With GGA-PBEsol, we obtain for AsSeTa (space group P4/nmm, no. 129) (remark: without LO-TO splitting) a highest optical phonon frequency at Γ of 252 cm-1.

Calculations on Cu2C3S3 (space group P-1) with BEEF-vdW yield a D(E) averaged from about 0.4 eV below to about 0.4 eV above E<sub>F</sub> of 0.226 states/eV per atom.

Calculations on AgOScSe (space group P4/nmm, no. 129) with SevenNet-l3i5 (machine-learned potential) yield an E<sub>form</sub> of -1.75 eV per atom.

Calculations on Ni<sub>7</sub>Si (space group Fm-3m, no. 225) with GGA-PBEsol yield a net spin moment of 0.32 μ_B/atom.

Calculations on Ba<sub>4</sub>O<sub>7</sub>SW<sub>2</sub> (space group C2/m, no. 12) with mBEEF yield a calculated band gap E<sub>g</sub> of 0.00 eV.

Calculations on BrH phase III with r2SCAN+D3(BJ) yield an average electron effective mass of 0.39 m₀.

With r²SCAN, we obtain for ordered In<sub>0.125</sub>Ga<sub>0.625</sub>Al<sub>0.25</sub>P<sub>0.25</sub>As<sub>0.75</sub> (space group Fmm2, no. 42) ((001) plane strained biaxially by -3%) a reciprocal of the direction-averaged inverse hole effective mass of 0.188 m₀, a strain energy of 16.92 meV atom⁻¹ and a mean in-plane stress σ<sub>∥</sub> (positive = tensile) of -4.052 GPa.

With r²SCAN, we obtain for CoNb<sub>6</sub> (space group I4/mmm, no. 139) (+1.5% [001] uniaxial strain) a D(E) averaged from about 0.2 eV below to about 0.2 eV above E<sub>F</sub> of 1.069 states/eV per atom, a strain energy of 2.013 meV atom⁻¹ and a σ (uniaxial, tension positive) of 2.626 GPa.